Calculated properties

Si(111), with one H on each top Si atom, etch step (*Si)3SiH + I(g) → (*Si)3Si• + HI(g) (I• taking H), 1.15 nm² cell / r2SCAN+rVV10 (remark: the saddle may be that of another motion) / I-H distance at the transition state (a bond that the reaction forms): 1.62 Å / scissile Si–H bond length in the transition structure: 3.05 Å / lower bound on the wavenumber of the unstable (imaginary) mode at the TS: 203 cm-1
gas-phase dissociative ionization e⁻ + HfCl3(OSiMe3) → HfCl2(OSiMe3)⁺ (rearranged) + Cl + 2 e⁻ / PBE0-D3(BJ)//ωB97X-D3(BJ) (remark: not checked against measurements) / thermochemical onset at 0 K: 11.70 eV
solid CH8BN (SMILES [BH3-][NH2+]C), molecular crystal in the Pnma structure, primitive cell containing 4 formula units / r2SCAN+rVV10//rev-vdW-DF2 (remark: the same calculation in rev-vdW-DF2 missed its lab check on differences between like compounds; melting and decomposition are ignored) / log10 vapour pressure (Pa) at 25 °C: -1.1 / log10 vapour pressure (Pa) at 50 °C: 0.1 / log10 vapour pressure (Pa) at 100 °C: 1.9 / log10 vapour pressure (Pa) at 150 °C: 3.4 / T_sub at a vapor pressure of 1 Torr: 379 K
D022 Al3Ti(112) with one adsorbed O atom per cell, A = 110 Å² per surface cell / DFT (r2SCAN) (remark: not checked against measurements) / fraction of reflected electrons with conserved in-plane wavevector: 0.67 / fraction of electrons reflected into a different band: 0.28